First-principles data

4H-carborundum (P63mc), complex formed by C on the Si site and P incorporated on the Si sublattice (C_Si–P_Si), 4H polytype, charge -1, on the Si site with 4 C at 1.88 to 1.89 Å, atom: C with 3 C at 1.60 to 1.61 Å, part of the defect
functional: r²SCAN
ground-state Bader charge of C: -0.29 e

α-cristobalite SiO2(101) with 4.9 Q³ silanols/nm², C atom (in C8H23OSb2Si2; bonded to 2 H, O and C) of the adsorbed product of the step O-Sb(OEt)2* + Sb(SiMe3)3 → O-Sb(OEt)(Sb(SiMe3)2)* + SiMe3(OEt) (earlier: Sb(OEt)3 binds at O-H and loses OEt as EtOH), adsorbed at a surface density of 0.61 × 10¹⁴ per cm²
functional: r2SCAN on r2SCAN+rVV10 geometries
remark: the product may have lower forms
ground-state Bader charge of C: 0.51 e

clean AlN(10-10) slab, C atom (in C5H2F5O2; bonded to 3 F and C) of reacted hexafluoroacetylacetone (enol) (split into C5H2F5O2 (on Al and N) and F (on Al)), adsorbed at a surface density of 1.08 × 10¹⁴ per cm²
functional: r2SCAN on r2SCAN+rVV10 geometries
remark: other products may be lower
ground-state Bader charge of C: 1.75 e

amine-functionalized monoclinic HfO2(001) bearing 3.8 bridging NH2 and 3.8 bridging OH groups per square nanometer, C atom (bonded to H and 2 C; one of 3 alike) of intact adsorbed pyridine, adsorbed at a surface density of 0.95 × 10¹⁴ per cm²
functional: r2SCAN on r2SCAN+rVV10 geometries
remark: the surface is metastable, as it has a lower form; less sure, as electrons probably drifted into a level that the hole pulls down
final-state Bader charge of C, including the core-hole charge: -1.25 e
adsorbate Bader electron gain in the core-hole state (overstates charge transfer): 0.16

hydroxyl-covered anatase TiO2(001) with a terminal OH density of 4.7 × 10¹⁴ cm⁻², C atom (in C7H11NTi; bonded to H, 2 C and Ti; one of 5 alike) of the adsorbed product of the step O-H* + O-Ti(C5H5)(NMe2)2* → (O)2Ti(C5H5)(NMe2)* + HNMe2 (earlier: TiCp(NMe2)3 binds at O-H and loses NMe2 as HNMe2), adsorbed at a surface density of 0.78 × 10¹⁴ per cm²
functional: r2SCAN on r2SCAN+rVV10 geometries
remark: the real surface's full reconstruction is left out; the product may have lower forms
ground-state Bader charge of C: -0.21 e
final-state Bader charge of C, including the core-hole charge: -1.28 e
adsorbate Bader electron gain in the core-hole state (overstates charge transfer): 0.21
initial-state ΔBE(C 1s) range across like atoms (max − min): 0.26 eV

bare (0001) face of beta-Si3N4, C atom (in CO; bonded to O, and to N and Si of the surface) of reacted Mo(CO)6 (split into C5MoO5 (on N and Si) and CO (on N and Si)), adsorbed at a surface density of 0.67 × 10¹⁴ per cm²
functional: r2SCAN on r2SCAN+rVV10 geometries
remark: the surface is metastable, as it has a lower form; other products may be lower
ground-state Bader charge of C: 0.85 e

InGaZnO4 (amorphous, 6.9 surface OH per nm²), C atom (in C2H6AlO; bonded to 3 H and C) of the adsorbed product of the step O-AlEt2* + H2O → O-AlEt(OH)* + C2H6 (earlier: AlEt3 monomer binds at O-H and loses Et as C2H6), adsorbed at a surface density of 0.86 × 10¹⁴ per cm²
functional: r2SCAN on r2SCAN+rVV10 geometries
remark: one small patch, and a learned potential made the glass; the surface is metastable, as it has a lower form; the product may have lower forms
ground-state Bader charge of C: 0.03 e
final-state Bader charge of C, including the core-hole charge: -1.06 e
adsorbate Bader electron gain in the core-hole state (overstates charge transfer): 0.07

hydroxylated β-Ga2O3(010), with 5.8 terminal OH and 5.8 bridging OH per nm², C atom (in CHO2; bonded to H and 2 O) of reacted HCOOH (split into CHO2 (on Ga) and H (on O)), coverage 0.73 per nm²
functional: r2SCAN on r2SCAN+rVV10 geometries
remark: other products may be lower
ground-state Bader charge of C: 1.68 e

bare Ti(0001), C atom (in C6H12NSi2; bonded to 3 H and Si; C-Si 1.87 Å; one of 2 alike) of reacted SiMe3(NHSiMe3) (split into C6H12NSi2 (on Ti) and 7 × H (on Ti)), coverage 0.84 per nm²
functional: r2SCAN on r2SCAN+rVV10 geometries
remark: other products may be lower
ground-state Bader charge of C: -0.75 e

fluorinated wurtzite ZnO(10-10), with 11.9 F per nm², C atom (bonded to O and 2 C; one of 2 alike) of intact adsorbed hexafluoroacetylacetone (enol), coverage 0.75 per nm²
functional: r2SCAN on r2SCAN+rVV10 geometries
remark: the surface is metastable, as it has a lower form; at best metastable, as a reacted form is lower; a bond of the surface opens
ground-state Bader charge of C: 0.81 e
initial-state ΔBE(C 1s) range across like atoms (max − min): 0.14 eV

adsorbate-free Ru (0001) facet, C atom (bonded to 3 H and Zn; one of 2 alike) of intact adsorbed ZnMe2, adsorbed at a surface density of 0.99 × 10¹⁴ per cm²
functional: r2SCAN on r2SCAN+rVV10 geometries
remark: at best metastable, as a reacted form is lower
ground-state Bader charge of C: -0.41 e
final-state Bader charge of C, including the core-hole charge: -1.23 e
adsorbate Bader electron gain in the core-hole state (overstates charge transfer): 0.56

monoclinic zirconium(IV) oxide, complex formed by C incorporated on the O sublattice and Ga incorporated on the Zr sublattice (C_O–Ga_Zr), charge -3, on the O site with 4 Zr at 2.15 to 2.27 Å, atom: C with 1 Ga at 1.95 Å and 3 Zr at 2.18 to 2.21 Å, part of the defect
functional: r²SCAN
ground-state Bader charge of C: -1.71 e

hydroxylated α-Al2O3(0001), with 15.3 bridging OH per nm², C atom (in a molecule with no bond to the surface; bonded to 2 H and 2 C; one of 2 alike) of intact adsorbed tricarbonyl(1,3-cyclohexadiene)ruthenium, coverage 0.73 per nm²
functional: r2SCAN on r2SCAN+rVV10 geometries
ground-state Bader charge of C: 0.06 e
final-state Bader charge of C, including the core-hole charge: -1.06 e
adsorbate Bader electron gain in the core-hole state (overstates charge transfer): 0.05

titanium(III) nitride (Fm-3m), C bound to the Ti vacancy, 1-fold N-coordinated C, matrix N moved away from the lattice positions
functional: r²SCAN
net Bader charge of carbon: -0.58 e
C Bader volume: 8.0 Å³

adsorbate-free Cu (111) facet, C atom (bonded to 3 H and Si) of intact adsorbed SiMe(OMe)3, adsorbed at a surface density of 1.14 × 10¹⁴ per cm²
functional: r2SCAN on r2SCAN+rVV10 geometries
remark: the hole is probably overscreened in this small cell
final-state Bader charge of C, including the core-hole charge: -1.45 e
adsorbate Bader electron gain in the core-hole state (overstates charge transfer): 0.45